Computed values

Ag3PSe4 [Pmn2_1], (100) plane strained biaxially by +1.6%, remaining dimensions unchanged by PBEsol → elastic strain energy 3.905 meV atom⁻¹, mean in-plane stress σ∥ (positive = tensile) 1.669 GPa
SnPbSeTe [P4mm], [001] axis strained uniaxially by +1.5% by PET-MAD-S 1.6 (machine-learned potential) → elastic strain energy 1.399 meV atom⁻¹, uniaxial tensile stress (negative in compression) 0.892 GPa
B19 PtTi [Pmma], (100) plane strained biaxially by -1% by PET-MAD-S 1.6 (machine-learned potential) → elastic strain energy 3.421 meV atom⁻¹, mean in-plane stress σ∥ (positive = tensile) -3.659 GPa
rock-salt CaO [Fm-3m], +1.2% uniaxial strain along [110] by r²SCAN+rVV10 → elastic strain energy 1.102 meV atom⁻¹, uniaxial tensile stress (negative in compression) 2.344 GPa
intermetallic CrPt [Pmma], (001) plane strained biaxially by -3% by SevenNet-l3i5 (machine-learned potential) → elastic strain energy 35.12 meV atom⁻¹, mean in-plane stress σ∥ (positive = tensile) -13.94 GPa
intermetallic Hf6RhPb2 [P-62m], uniaxially strained by +2% along [0001], zero transverse strain by r2SCAN (remark: doubtful) → elastic strain energy 4.016 meV atom⁻¹
AlGa4BAs6 [P3m1], (11-20) plane strained biaxially by +2%, remaining dimensions unchanged by vdW-DF2 → elastic strain energy 7.332 meV atom⁻¹, mean in-plane stress σ∥ (positive = tensile) 2.328 GPa
intermetallic CaYAg2Ga4 [Amm2], [100] axis strained uniaxially by -1.5% by PET-MAD-S 1.6 (machine-learned potential) → elastic strain energy 1.540 meV atom⁻¹, uniaxial tensile stress (negative in compression) -1.629 GPa